First-principles data

| formula | case | functional | Li-Au bond distance at the defect in the 64-site cell with one k-point [Å] | total spin magnetic moment [Bohr magnetons] |
|---|---|---|---|---|
| Si-I | Li interstitial defect adjacent to substitutional Au, charge -2, C3v symmetry | r2SCAN | 2.404 | 0 |